Calculated properties

RPBE run on dangling bond of As3≡Ga• type near the GaAs(110)/HfO2 interface, 1.0 Å into the GaAs from interface 1, the upper (110) face of GaAs against HfO2, total charge 0, reaction: Ga• + H2 → Ga-H + H (remark: one path at one site in one model; the H2 is bound to the site; the released atom ends up bonded, not free; the products have a lower arrangement; not checked against measurements) finished: reverse barrier = 0.37 eV, reaction energy (final less initial state) = 0.33 eV
r2SCAN+rVV10 run on columnar-ordered In-substituted wurtzite AlN (In on 25% of cation sites, filled columns parallel to the c axis), Al36In12N48 supercell, zero stress finished: static permittivity perpendicular to c (at fixed strain) = 8.75, static permittivity along c (at fixed strain) = 10.15
PBEsol (partly with r2SCAN force constants) + T-matrix and Boltzmann transport run on rutile tin dioxide, platinum on the tin site (Pt_Sn), with 1 × 10²⁰ cm⁻³ of charge-neutral defects (remark: the same calculation in r2SCAN missed its lab check) finished: lattice thermal conductivity at 300 K (perpendicular to c) = 29.4 W/(m K), lattice thermal conductivity at 300 K (along c) = 43.2 W/(m K)
transition-state theory on rev-vdW-DF2//r2SCAN+rVV10 run on clean (111) facet of Cu, reaction [C5H7O2]* + HfI4 → I* + [C5H7O2]HfI3* at a full inhibitor layer of acetylacetone (enol) (bound by Hacac → C5H7O2* + ½ H2; 2.7 per nm²), 10 Pa gas pressure, 1.48 nm² cell (remark: not checked against measurements; a product has no bond to the surface, and might desorb; from a constrained structure, not a true saddle; the top may be a constrained point on the way into the layer; with estimated vibrations) finished: log10 of the reverse rate constant in s⁻¹ (250 °C) = -14.5
transition-state theory on rev-vdW-DF2//r2SCAN+rVV10 run on α-cristobalite SiO2(101) with 4.9 single silanols per nm², reaction O-Hf(C5H5)(NMe2)2* + NH3 → O-Hf(C5H5)(NH2)(NMe2)* + HNMe2 (co-reactant's ligand exchange; following O-H* + HfCp(NMe2)3 → O-Hf(C5H5)(NMe2)2* + HNMe2; the grafted Hf is bonded to one O of the surface), 1.63 nm² cell (remark: r2SCAN+rVV10 missed its lab check on barriers; a higher saddle may lie on the way; a lower path may exist) finished: log10 of the rate of crossing the barrier in s⁻¹ (from the gas at 1 Torr, per free site, 100 °C) = -4.5, log10 of the rate of crossing the barrier in s⁻¹ (from the gas at 1 Torr, per free site, 200 °C) = -3.1, log10 of the rate of crossing the barrier in s⁻¹ (from the gas at 1 Torr, per free site, 300 °C) = -2.2, log10 of the rate of crossing the barrier in s⁻¹ (from the gas at 1 Torr, per free site, 400 °C) = -1.6, log10 of the rate constant of crossing the barrier in s⁻¹ (from the adsorbed state, 100 °C) = -2.4, log10 of the rate constant of crossing the barrier in s⁻¹ (from the adsorbed state, 200 °C) = 0.7
RPBE run on Σ17[001](410) symmetric tilt GB in BCC Ta (remark: the same calculation in r2SCAN missed its lab check) finished: grain boundary energy = 1.363 J/m²
rev-vdW-DF2 run on unfunctionalized GaN(10-10), ordered monolayer of the thiol C12H26S (R-SH → RS* + H*, R = dodecyl, H* on a surface anion), coverage 3.04 molecules nm⁻², 1 per surface cell finished: number of gauche bonds in the tails = 0 per cell, mean number of bonds to the surface = 1 per molecule, bond length from the molecule's S to the surface's Ga = 2.25 Å
r2SCAN+rVV10 run on CHF3 adsorbed on bare bixbyite-structured In2O3(111), molecular adsorption, coverage 0.56 nm⁻² finished: net Bader charge on the adsorbate = -0.03 e, vacuum level shift on adsorption = -0.09 eV
HSE06-D3(BJ)//r2SCAN+rVV10 run on H/Si(001)-(2×1), H-covered everywhere but the reaction site, reaction PH2* + H* → PH* + H2(g) (elimination from an adsorbed fragment; the group's H leaves with the other site's H, and its P atom bonds to that site) at the two atoms of one dimer (Si-PH2 and Si-H), 2.36 nm² simulation cell (remark: not checked against measurements; a spin crossing wasn't calculated) finished: activation barrier = 2.50 eV, reverse barrier (from the adsorbed products) = 1.37 eV
r2SCAN+rVV10 run on bare Mo(110), inhibitor layer of imidazole (bound by imidazole → C3H3N2* + ½ H2), 1.54 nm² cell (remark: this method missed its lab check on layers' densities and losses) finished: reaction energy per added molecule (from 0 to 0.7 per nm²) = -2.53 eV, reaction energy per added molecule (from 0.7 to 1.3 per nm²) = -2.41 eV, reaction energy per added molecule (from 1.3 to 2 per nm²) = -2.35 eV, reaction energy per added molecule (from 2 to 2.6 per nm²) = -2.25 eV, reaction energy per added molecule (from 2.6 to 3.3 per nm²) = -2.01 eV, reaction energy per added molecule (from 3.3 to 3.9 per nm²) = -2.02 eV
DFT-r2SCAN run on La atom dissolved interstitially in amorphous Si3N4, defect charge 0, energetically preferred site of each cell, arithmetic mean over cells (remark: not checked against measurements; a learned potential made the glass; the guest binds to a flaw of the glass in some cells; charge or spin leaves the guest in some cells) finished: solution energy (against bulk La) = -1.29 eV, solution energy (against a free La atom) = -5.22 eV
B2GP-PLYP-D3(BJ)//ωB97X-D3(BJ) run on gas-phase ion-pair formation e⁻ + Mo(NtBu)2Me2 → Mo(NtBu)2Me⁺ + CH3⁻ + e⁻ (remark: not checked against measurements) finished: thermochemical threshold energy at 0 K = 9.21 eV